Simulation summary

MgZnSeS in P3m1, Al_Zn; DFT-HSE06; transition level above valence band (+1/0) 2.81 eV; transition level below conduction band (+1/0) 0.04 eV